Calculated properties

When the reaction Y* + 3 F* + 3 Al(CH3)3(g) → Y(CH3)3(g) + 3 AlF(CH3)2(g) at the added Y atom (originally bonded to 6 F) on YF3(010) with one added YF3 unit (1.66 nm² cell) is calculated with rev-vdW-DF2//r2SCAN+rVV10 (remark: r2SCAN+rVV10 missed its lab check on which materials etch), the overall reaction energy per atom removed is 4.81 eV.
We ran r2SCAN ΔSCF on r2SCAN+rVV10 geometries on a surface Si atom (bonded to H and 2 Si, and to Ge of the adsorbate; 1.5 Å below the adsorbate-free surface's top heavy atom) beside reacted GeCl4 (split into Cl3Ge (on Si) and Cl (on Si)) on Si(100)-(2×1), with one OH and one H on each dimer, and every OH on the same side of the row (coverage 0.85 per nm²) (remark: its lab check passed, but had no case like this; the surface is metastable, as it has a lower form; includes a rearrangement of the slab; other products may be lower) and found that its Si 2p3/2 binding energy (referenced to the vacuum level of the adsorbate-free surface, calibrated to one measured line) is 104.24 eV, its Si 2p3/2 core-level shift with respect to the substrate line is 0.67 eV, its Si 2p3/2 initial-state shift vs. the substrate line is 0.44 eV and its final-state relaxation term in BE(Si 2p3/2) − BE(substrate Si 2p3/2) is 0.23 eV.
We ran r2SCAN on HSE06 geometries on a substitutional copper impurity at the hafnium site (Cu_{Hf}) in hafnon (HfSiO4) (charge -1, spin 1, about C2v symmetry, nucleus: Cu with 6 O at 1.99 to 2.18 Å, part of the defect and with the most spin) (remark: not checked against measurements) and found that its CQ(⁶³Cu) is 7.16 MHz.
We ran r2SCAN+rVV10 on Ru6 adsorbed on NH2-terminated α-cristobalite SiO2(101) with 4.9 groups per nm² (best structure from the search, no reaction with the substrate) (remark: this method missed its lab check; may include a change of the surface itself; rests on an intact structure that is metastable against reacting with the surface; the surface is metastable, as it has a lower form) and found that its energy cost of dividing into two surface-bound clusters with 4 and 2 atoms is 4.40 eV.
When Rh(100) with adsorbed CH3CHCHC is calculated with rev-vdW-DF2, the Bader net charge Q_ads is -0.35 e, the work function change upon adsorption at one adsorbate per 1.16 nm² is -0.55 eV and the highest harmonic vibrational frequency of the adsorbate is 3017 cm^-1.
We ran DD-r2SCAN on a hydrogen–tungsten defect pair (H_{i}–W_{Hf}) in baddeleyite-type HfO2 (N↑ − N↓ equivalent to 2 μB at q = +1 and 1 μB at q = 0, higher-lying local minimum at q = +1) (remark: the carrier changes its orbital on the way; one vibration describes it poorly; the carrier moves to other atoms on the way, and a lower barrier may exist; such barriers missed their lab check, and real ones can be far lower) and found that its Marcus barrier for electron capture in charge state +1 is 0.00 eV.
When a freestanding 0.44-nm-thick (101)-oriented thin film of ZrAl3 (I4/mmm) (D0_23 structure, 9-layer slab, both surfaces Al-terminated, cut plane 0.49 Å above the next Al layer, T = 300 K, current along [010]) is calculated with r2SCAN (remark: not checked against measurements; the relaxation wasn't fully converged; magnetic here, unlike the bulk, perhaps spuriously; functionals differ widely on its moments), the conductance per unit width in the ballistic limit (Fermi energy shifted by -0.2 eV) is 3.45 G₀/nm, the conductance per unit width in the ballistic limit (Fermi energy shifted by -0.1 eV) is 3.30 G₀/nm, the conductance per unit width in the ballistic limit (Fermi energy shifted by +0.1 eV) is 3.46 G₀/nm and the conductance per unit width in the ballistic limit (Fermi energy shifted by +0.2 eV) is 4.01 G₀/nm.
When the elementary step Al(CH3)F2* → Al(CH3)F* + F* at the Al/Ru-terminated (110) surface of RuAl is calculated with rev-vdW-DF2, the transition-state Al–F bond length for the bond being broken is 2.89 angstrom, the ν‡ (magnitude of the imaginary frequency, fixed slab) is 10 cm^-1, the net atomic Bader charges summed over the adsorbate in the transition state is -0.19 e and the zero-point energy contribution to the forward activation barrier is -0.03 eV.
We ran RPBE on rescaled r2SCAN geometries on a free-standing 1.17 nm thick (10-10) film of Ru (P63/mmc) (10 atomic layers, both faces Ru-terminated and cut 0.78 Å above the next layer, with 8.7 H atoms/nm² adsorbed in an ordered layer on the top face) (remark: functionals differ widely on its moments) and found that its density of states at the Fermi energy per conductor atom is 1.14 states/(eV atom).
We ran rev-vdW-DF2//r2SCAN+rVV10 on the reaction AlCl3(TMEDA)* + 3 H* (on O) → Al vacancy holding 3 H + AlCl3(TMEDA)(g) (TMEDA = tetramethylethylenediamine) at a top Al atom (originally bonded to 3 O) on clean (0001)-oriented α-Al2O3 slab (in-plane supercell area: 1.37 nm2) (remark: not checked against measurements; a state may be metastable) and found that its desorption energy of the volatile etch product is 3.25 eV.
When a fluorine–beryllium defect pair (F_{i}–Be_{Si}) in 4H-SiC (4H polytype, charge 0, spin 1/2, on the hexagonal site of Si, about Cs symmetry, nucleus: Si with 4 C at 1.85 to 1.91 Å, 1.85 Å from the atom with the most spin, mean of 2 alike) is calculated with HSE06, the net unpaired spin inside the atomic Voronoi polyhedron is 0.004 electrons, the Ns↑ − Ns↓ in the atom's PAW sphere is -0.003 electrons, the atomic p spin population ρp (PAW sphere) is -0.009 electrons and the Nd↑ − Nd↓ in the atom's PAW sphere is 0.009 electrons.
We ran r2SCAN on a Zn atom (bonded to 4 O; 2.81 Å from the defect) at interstitial H (charge -1; as a hydroxyl; nearest metals In at 2.7 Å, Zn at 2.7 Å, Ga at 2.8 Å, Zn at 2.8 Å and Zn at 3.3 Å) in amorphous 5:1:6 indium-gallium-zinc oxide (remark: such values missed their lab check; a learned potential made the glass; it may ionize in a larger cell; metals trap two of the electrons, and in HSE06 such forms are almost never as stable as charge +1) and found that its C_Q(⁶⁷Zn) is 18.7 MHz and its EFG asymmetry parameter η is 0.64.
When a vanadium interstitial defect in bixbyite In2O3 (in the most stable geometry along its diffusion pathway) is calculated with PBEsol (remark: the supercell may bias an open shell's anisotropy; a doubtful electronic state; not checked against measurements), the min eig(Pij), elastic dipole tensor, q = +3, EF − E_VBM = 0 (positive for expansion) is 13.8 eV, the intermediate principal component of the defect elastic dipole in charge state +3, Fermi energy at the valence-band maximum, positive for a defect that expands the host is 15.3 eV and the largest principal value of the elastic dipole tensor in charge state +3 with the Fermi level at the VBM (positive for lattice expansion) is 22.4 eV.
We ran ωB97M-V/SMD//B3LYP-D4 on the cleavage by aqueous H3PO4 of the Zr–N bond in a Zr(OH)3-NHZr(OH)3 cluster modeling the oxidized surface of zirconium nitride (3 added explicit waters, c(etchant) = 1 mol/L, via initial addition of the new group to the metal) (remark: this method missed its lab check; the change with temperature is unreliable; the metal has fewer neighbors than in many solids, so may react far more easily than its film; the metal may hold too few waters; ωB97M-V's barriers on metals are below measured ones; forms with a further bridge, which can be much lower, were left out) and found that its ΔG‡(80 °C, largest rise from reactants or any earlier minimum, incl. off-path) is 63.0 kJ/mol and its ΔG‡(160 °C, largest rise from reactants or any earlier minimum, incl. off-path) is 63.1 kJ/mol.
We ran HISS on nitrogen vacancy (V_N) in the vicinity of the Al2O3/GaN(0001) interface (depth 6.2 Å in the GaN, N-polar (000-1) face against Al2O3, interface 2) (remark: one site in one model; shallow levels aren't counted) and found that its lowest-energy charge state with the Fermi level at the GaN valence band edge is 3 e and its most stable defect charge when the Fermi energy is at the bottom of the GaN conduction band is -1 e.
We ran HSE06 on r2SCAN geometries on an O atom (bonded to 2 In and 2 Zn; 3.11 Å from the defect) at an O vacancy with one H 2.6 Å away (charge -1; as H on metal; the missing O was bonded to 2 In and 2 Zn; the metals nearest to the vacant site are Zn at 1.6 Å, In at 1.9 Å, In at 2.1 Å, Zn at 2.5 Å and Zn at 3.5 Å) in amorphous 2:1:1 indium-gallium-zinc oxide (remark: such values missed their lab check; a learned potential made the glass; metals trap two of the electrons, and in HSE06 such forms are almost never as stable as charge +1) and found that its oxygen-17 quadrupolar coupling C_Q is -3.58 MHz.